Simulation summary

A complex of a substitutional indium impurity at the cadmium site and a cadmium monovacancy in cubic CdTe (charge state -1) was studied in r2SCAN meta-GGA (remark: such values missed their lab check, which had only other elements), where its initial-state Te 3d binding-energy shift from the perfect crystal (one atom 1.4 Å from the defect's centre) equals -0.29 eV, its initial-state Te 3d binding-energy shift from the perfect crystal (mean over 2 atoms 3.4 Å from the defect's centre) equals -0.73 eV, its initial-state Te 3d binding-energy shift from the perfect crystal (mean over 2 atoms 3.7 Å from the defect's centre) equals 0.05 eV, its initial-state Cd 3d binding-energy shift from the perfect crystal (mean over 2 atoms 3.9 Å from the defect's centre) equals -0.26 eV, its initial-state Cd 3d binding-energy shift from the perfect crystal (mean over 2 atoms 4.0 Å from the defect's centre) equals -0.32 eV and its initial-state Te 3d binding-energy shift from the perfect crystal (one atom 4.6 Å from the defect's centre) equals -0.77 eV.